Computed values

crystal  space group  system  method  remark  result
AlAs  F-43m  Mn_Al at the Al core of the perfect 60° dislocation, Burgers vector 1/2⟨110⟩, line along ⟨110⟩, glide plane (111), core structure: glide set, with a 5/7 ring and a single period, one defect per 16.1 Å of line  HSE06 on r2SCAN geometries  the same calculation in r2SCAN missed its lab check in Si  binding energy to the dislocation (positive if they attract, charge 0) 1.34 eV
reconstructed clean m-HfO<sub>2</sub>(001) surface, subsequently with O exchanged for 2 F (11.4 per nm²)  -  recoil ejection of HfF from the surface, single trajectory, E<sub>recoil</sub> = 20.23 eV, HfF with its bridging ligands kicked collectively along the outward normal, 2 Hf–O + 4 Hf–F + 1 F–Hf bonds to the surface, Hf depth 1.22 Å below the top atom, cell area 1.06 nm², 0 K, leaving fragment = kicked atoms + ligands still attached − any lost  r2SCAN molecular dynamics  may be off, as the trajectory didn't conserve energy well  kinetic energy of the departing fragment along the normal (at 349.18 fs) 1.70 eV; kinetic energy of the departing fragment along the normal (at 391.96 fs) 1.15 eV
zircon-type ZrSiO<sub>4</sub>  -  pair made of H at an interstitial site and Y replacing Zr, charge -1, spin 1/2, about C1 symmetry, nucleus: O with 1 Si at 1.61 Å and 2 Zr at 2.18 to 2.20 Å, 2.2 Å from the atom with the most spin  HSE06  this charge is never the stable one  principal ¹⁷O hyperfine value (smallest in size) 1.65 MHz; principal ¹⁷O hyperfine value (middle in size) 7.96 MHz; principal ¹⁷O hyperfine value (largest in size) 8.39 MHz; core-polarization part of the isotropic ¹⁷O hyperfine coupling 0.86 MHz
amorphous mixed oxide of indium, gallium and zinc in the atomic proportions 1:3:2  -  O atom (bonded to 2 Ga and 1 Zn; 2.78 Å from the defect) (the higher in shift of 2 such) at interstitial H (charge +1; as a hydroxyl; nearest metals Ga at 2.3 Å, Ga at 2.4 Å, Zn at 2.5 Å, Zn at 2.9 Å and Ga at 3.1 Å)  r²SCAN  not checked against measurements; a learned potential made the glass; includes a lasting rearrangement of the glass; without the cell's charged background, about 0.2 eV higher per unit of positive charge; with the core hole its sign may differ  initial-state O 1s binding-energy shift (relative to its element's mean in the defect-free film) 0.27 eV; initial-state O 1s binding-energy shift (relative to the same atom without the defect) 0.06 eV